Simulation summary

[r²SCAN] tetragonal AlAu10GaSr2 (space group P-4m2), uniaxial strain ∥ [001]: -3%: cell parameter a = 7.281 Å, lattice parameter c = 5.167 Å, density = 13.59 g/cc, ⟨dNN⟩ = 2.790 Å, d_min(Au–first shell) = 2.583 Å, maximum distance from Au to its first-shell neighbors = 3.266 Å